DFT results

| formula | space group | functional | highest magnetic moment on any atom [μ_B] | spontaneous magnetization [T] | magnitude of the spin polarization at the Fermi level [%] |
|---|---|---|---|---|---|
| Ti6Fe5In2 | R-3m | DFT-r2SCAN | 2.66 | 0.21 | 15 |